Calculated properties

DFT (PBEsol) predicts that PbMgSSe [P4/mmm] has a B$_0$ of 60 GPa. PW91 predicts that fluorite-type CoSi$_2$ [Fm-3m] has a B$_0$ of 169 GPa. When CoSi2 (Fm-3m) is measured, the bulk modulus is 158 GPa (298 K, 660 A film on Si(100), from fitted C11 and C12, Brillouin scattering). PET-OMAD-S+D3(BJ) (machine-learned potential) gives ordered In$_{0.5}$Ga$_{0.5}$S [P-6m2] a B$_0$ of 39 GPa. EAM (force field) predicts that Fe7 Ni3 Pt4 [Pm] has a B$_0$ of 171 GPa. MACE-MPA-0 (machine-learned potential) predicts that Al1 Bi1 Fe2 O6 [R3] has a B$_0$ of 155 GPa. MACE-MPA-0 (machine-learned potential) gives C1 Si1 Ta1 W1 [R3m] a B$_0$ of 167 GPa. MACE-MPA-0 (machine-learned potential) predicts that Ag2 K1 P1 S4 [I-42m] has a B$_0$ of 33 GPa. PET-OMat-S+D3(BJ) (machine-learned potential) gives K1 La2 Rb1 Se4 [C2/m] a B$_0$ of 34 GPa. PET-MAD-S 1.6 (machine-learned potential) gives Al1 B2 Ga1 N4 [P3m1] a B$_0$ of 260 GPa. DFT (PBEsol) gives WN2 [P63/mmc] a B$_0$ of 380 GPa. PET-OMat-S (machine-learned potential) predicts that Si8 Ta1 Ti2 Zr1 [C222] has a B$_0$ of 141 GPa. DFT (PBE) gives Bi1 Cd2 O6 Ta1 [R-3] a B$_0$ of 141 GPa. PET-OMat-S (machine-learned potential) predicts that Cu has a B$_0$ of 145 GPa. In experiments on Cu (Fm-3m), the bulk modulus is 140 GPa (293 K, soft). PET-OMat-S (machine-learned potential) predicts that Mg1 Mn1 O2 [Cm] has a B$_0$ of 107 GPa. PET-OMat-S (machine-learned potential) gives As2 Ga7 N2 P3 [Imm2] a B$_0$ of 84 GPa. PW91 predicts that Au5Bi [R32] has a B$_0$ of 128 GPa.